Computed values

polar orthorhombic (Pca21) HfO2 with Ca on 6.25% of the cation sites and compensating vacancies on 3.12% of the O sites, (001) film, -2% biaxial strain, one Hf30Ca2O62 SQS
functional: DFT-r2SCAN
remark: not checked against measurements
cell length a: 5.152 Å
cell length b: 4.933 Å
cell parameter c: 5.167 Å

anatase TiO2 with 2 Al for Ti and 1 O vacancy in 16 formula units, lowest arrangement found, stress-free, space group P2/m, the ideal anatase cell's axes a ≤ b
functional: DFT (LDA)
remark: not checked against measurements; its symmetry isn't settled
a-axis length: 3.691 Å
unit-cell dimension b: 3.779 Å
unit-cell edge length c: 9.553 Å
V per formula unit: 33.30 Å^3
max(abs(α − 90°), abs(β − 90°), abs(γ − 90°)): 1.2 deg

SrTiO3 perovskite, biaxially strained (111) film, ε = -3%, space group C2/m, pseudo-cubic frame with a ≤ b ≤ c
functional: DFT-PBEsol
remark: not checked against measurements
a-axis length: 3.830 Å
unit-cell dimension b: 3.848 Å
unit-cell edge length c: 3.848 Å
V per formula unit: 56.60 Å^3
average bond angle at the anions bridging octahedra: 168.7 deg
max(abs(α − 90°), abs(β − 90°), abs(γ − 90°)): 2.1 deg

rock-salt phase of Al0.67Sc0.33N containing 4.17 at.% Ca (cation basis) and 4.17 at.% O (anion basis), fully relaxed Al30Sc16Ca2N46O2 supercell, one special quasi-random structure
functional: DFT-r2SCAN
remark: not checked against measurements
cell length a: 4.257 Å

rutile-type TiO2 with 1 substitutional Al on the Ti sublattice and 1 interstitial H per 8-formula-unit cell, lowest-energy configuration in the search, zero-stress geometry, symmetry P1, a ≤ b along the parent rutile axes
functional: DFT-PBEsol
remark: not checked against measurements
a-axis length: 4.526 Å
unit-cell dimension b: 4.648 Å
unit-cell edge length c: 2.935 Å
V per formula unit: 30.87 Å^3
max(abs(α − 90°), abs(β − 90°), abs(γ − 90°)): 0.8 deg

rock salt Ga0.75Sc0.25N with compensating vacancies on 2.08% of the cation sites and compensating vacancies on 2.08% of the N sites, fully relaxed Ga35Sc12N47 supercell, one special quasi-random structure
functional: DFT-r2SCAN
cell length a: 4.307 Å

planar-constrained hexagonal h-GaN with 25% of the cations replaced by Ca and 12.5% by Ta, fully relaxed Ga30Ca12Ta6N48 supercell, one special quasi-random structure
functional: DFT (LDA)
remark: not checked against measurements
cell length a: 3.520 Å
cell parameter c: 4.527 Å

wurtzite AlN alloyed with Mg and Ti at 16.7% and 16.7% of the cation sites, respectively, (0001) film, -2% biaxial strain, one Al32Mg8Ti8N48 SQS
functional: DFT-PBEsol
remark: not checked against measurements
cell length a: 3.129 Å
cell parameter c: 5.098 Å